Computed values

We ran DFT-HSE06 on TaO (R-3m) and found that its density of states within about 0.2 eV of the Fermi energy is 0.357 states/eV per atom and its avg. Fermi velocity v_F is 9.374 10⁵ m/s.